First-principles data

[r2SCAN+rVV10] bare W(110), HfCl4 adsorbed on a full inhibitor layer of dichlorodimethylsilane (bound by SiMe2Cl2 → SiC2H6* + 2 Cl*; 2.0 per nm²), 1.48 nm² cell (remark: the inhibitors move aside, over an unknown barrier): shortest distance from the molecule's Cl to the surface's W = 2.52 Å, shortest distance from the molecule's Hf to an inhibitor's Cl = 2.56 Å, height of the precursor's Hf above the undisturbed layer's top heavy atom = 0.4 Å, net Bader charge of the adsorbed molecule = -0.10 e